BaMg2AgIn [I4mm, no. 107], neutral indium monovacancy, 45-atom cell by DFT (PBEsol) -> near-Fermi-level density of states (DOS, window half-width ≈ 0.4 eV) 0.677 states/eV per atom
La2NiGa8 [Cmmm, no. 65] by HSE06 hybrid DFT -> near-Fermi-level density of states (DOS, window half-width ≈ 0.4 eV) 0.328 states/eV per atom
IrAu8(110) surface [I4/mmm, no. 139], 12.2 Å film by DFT (PBEsol) -> work function Φ 5.25 eV
DyCuSn [P63mc, no. 186] by PBEsol+U -> near-Fermi-level density of states (DOS, window half-width ≈ 0.2 eV) 1.805 states/eV per atom, spin polarization near the Fermi level -82.83 %, maximum spin magnetic moment on a single atom 4.528 μB